Calculated properties

## LaGaTe2H2 (Pmm2)
DFT (PBEsol) results
ΔEf: -0.38 eV per atom

## tin nitride Sn3N4 (P31c, trigonal), uniaxial strain ∥ [1-100]: +2.4%
DFT (PBEsol) results
mean ε_trans: -0.784 %

## LiSr4Mg (I422), +3% biaxial strain in the (100) plane, other dimensions held
DFT (PBEsol) results
density of states N(E) averaged over approximately EF ± 0.2 eV: 1.117 states/eV per atom
strain energy per atom: 6.866 meV atom⁻¹
average in-plane stress (tensile positive): 0.856 GPa

## Cr2Cl3I3 (Amm2, orthorhombic)
rev-vdW-DF2 results
ΔEf: -0.94 eV per atom